r2SCAN ΔSCF on r2SCAN+rVV10 geometries gives a surface Ru atom (bonded to 9 Ru, and to O of the adsorbate; level with the adsorbate-free surface's top heavy atom; one of 2 alike) beside intact adsorbed benzaldehyde on bare Ru(0001) (coverage 0.99 per nm²) (remark: its lab check passed, but had no case like this) a binding energy of the Ru 3d5/2 photoemission line (zero at the Fermi level, calibrated using one measured line) of 279.68 eV, a ΔBE(Ru 3d5/2) vs. the substrate peak of -0.32 eV, a Ru 3d5/2 initial-state shift vs. the substrate line of -0.24 eV and a relaxation contribution to the Ru 3d5/2 chemical shift with respect to the substrate peak of -0.08 eV. r2SCAN ΔSCF on r2SCAN+rVV10 geometries gives a surface Ru atom (bonded to 6 Al and 4 Ru, and to C and O of the adsorbate; 0.1 Å above the adsorbate-free surface's top heavy atom; one of 3 alike) beside intact adsorbed W(CO)6 on pristine RuAl(110) (coverage 1.00 per nm²) (remark: its lab check passed, but had no case like this; its calibration, in a metal, may not carry over; at best metastable, as a reacted form is lower) a binding energy of the Ru 3d5/2 photoemission line (zero at the Fermi level, calibrated using one measured line) of 278.98 eV.